Computed values

When C on S's site in Zn4SeS3 in P-43m (an ordered alloy) is calculated with r²SCAN (remark: the spin is unsure), the unpaired-electron count n_unp at a net charge of +3 is 1, the unpaired-electron count n_unp at a net charge of 0 is 2, the unpaired-electron count n_unp at a net charge of -1 is 1, the unpaired-electron count n_unp at a net charge of -2 is 0.0, the on-site magnetic moment of C in the +3 charge state, integrated over the PAW sphere is 0.41 μB and the on-site magnetic moment of C in the 0 charge state, integrated over the PAW sphere is 0.63 μB.
We ran r²SCAN on a Rh-for-Cd substitution in zinc-blende CdS in F-43m (remark: the spin is unsure) and found that its unpaired-electron count n_unp at a net charge of +2 is 1, its unpaired-electron count n_unp at a net charge of +1 is 2, its unpaired-electron count n_unp at a net charge of 0 is 3, its on-site magnetic moment of Rh in the +2 charge state, integrated over the PAW sphere is 0.55 μB, its on-site magnetic moment of Rh in the +1 charge state, integrated over the PAW sphere is 1.25 μB and its on-site magnetic moment of Rh in the 0 charge state, integrated over the PAW sphere is 1.95 μB.
When Ni on Al's site in GaAlSb2 in P-4m2 (an ordered alloy) is calculated with r²SCAN+rVV10, the unpaired-electron count n_unp at a net charge of 0 is 3, the unpaired-electron count n_unp at a net charge of -1 is 2, the unpaired-electron count n_unp at a net charge of -2 is 1, the on-site magnetic moment of Ni in the 0 charge state, integrated over the PAW sphere is 1.07 μB, the on-site magnetic moment of Ni in the -1 charge state, integrated over the PAW sphere is 0.95 μB and the on-site magnetic moment of Ni in the -2 charge state, integrated over the PAW sphere is 0.59 μB.
We ran r²SCAN on a Cd-for-Ga substitution in 3C-GaP and found that its unpaired-electron count n_unp at a net charge of 0 is 1, its unpaired-electron count n_unp at a net charge of -1 is 0.0 and its on-site magnetic moment of Cd in the 0 charge state, integrated over the PAW sphere is 0.03 μB.
We ran r²SCAN on a Co-for-Al substitution in rhombohedral LaAlO3 and found that its unpaired-electron count n_unp at a net charge of +2 is 2, its unpaired-electron count n_unp at a net charge of +1 is 1, its unpaired-electron count n_unp at a net charge of 0 is 0.0, its unpaired-electron count n_unp at a net charge of -1 is 3, its unpaired-electron count n_unp at a net charge of -2 is 2 and its on-site magnetic moment of Co in the +2 charge state, integrated over the PAW sphere is 1.37 μB.
When an interstitial Pt atom in LiNbO3-type LiTaO3 is calculated with r²SCAN (remark: the spin is unsure; a lower state may be missing), the unpaired-electron count n_unp at a net charge of 0 is 0.0 and the unpaired-electron count n_unp at a net charge of -2 is 0.0.
We ran r²SCAN on Zr on Ga's site in Ga3AlP4 in P-43m (an ordered alloy) (remark: the spin is unsure) and found that its unpaired-electron count n_unp at a net charge of +1 is 0.0, its unpaired-electron count n_unp at a net charge of 0 is 1, its unpaired-electron count n_unp at a net charge of -1 is 2, its on-site magnetic moment of Zr in the 0 charge state, integrated over the PAW sphere is 0.51 μB and its on-site magnetic moment of Zr in the -1 charge state, integrated over the PAW sphere is 0.86 μB.